First-principles data

With PBE+D3(BJ), we obtain for a sheet of MoNbS<sub>4</sub> in Cm (1 layer) a cleavage energy of 0.57 J m-2.
Calculations on a sheet of TiSSe in P-3m1 (4 layers) with PBE+D3(BJ) yield a cleavage energy of 0.53 J m-2.
With PBE+D3(BJ), we obtain for a sheet of PtSnS<sub>2</sub>Se<sub>2</sub> in C2/m (1 layer) a cleavage energy of 0.45 J m-2.
Calculations on a sheet of ZrTe<sub>2</sub> in P-3m1 (4 layers) with PBE+D3(BJ) yield a cleavage energy of 0.61 J m-2.
Calculations on a sheet of ordered In<sub>0.5</sub>Ga<sub>0.5</sub>S in R3m (2 layers) with DFT (LDA) yield a cleavage energy of 0.24 J m-2.
Calculations on a sheet of MoTaSe<sub>2</sub>S<sub>2</sub> in Cm (2 layers) with PBE+D3(BJ) yield a cleavage energy of 0.64 J m-2.
Calculations on a sheet of Ga2TeSe in P-3m1 (3 layers) with PET-OMAD-S+D3(BJ) (machine-learned potential) yield a cleavage energy of 0.50 J m-2.
Calculations on a sheet of WSSe in P-3m1 (1 layer) with MACE-MPA-0+D3(BJ) (machine-learned potential) yield a cleavage energy of 0.54 J m-2.